First-principles data

crystal, case, functional, remark, "Ga 2p3/2 core-level binding energy (CLBE, from the surface's pre-adsorption vacuum level, aligned to one measured peak) [eV]"
β-Ga2O3 (010) surface without adsorbates, "surface Ga atom (bonded to 5 O; 1.7 Å below the adsorbate-free surface's top heavy atom) beside reacted SiCl4 (split into Cl2Si (on O) and 2 × Cl (on Ga)), coverage 0.73 per nm²", r2SCAN ΔSCF on r2SCAN+rVV10 geometries, "its lab check passed, but had no case like this; the surface is metastable, as it has a lower form; its calibration, in a metal, may not carry over; other products may be lower", 1123.96